DFT results

When the (H_i–Cd_Ga) defect complex in hexagonal gallium nitride (charge 0, Cs symmetry, atom: the defect's H, with 1 N as neighbours) is calculated with r²SCAN, the highest local vibrational mode (LVM) frequency with only this atom allowed to move is 3206 1/cm, the Einstein-oscillator wavenumber ν̃_E for one atom vibrating along its second-stiffest axis in an otherwise rigid lattice is 1009 1/cm and the Einstein wavenumber along the softest principal axis (all other atoms fixed) is 967 1/cm.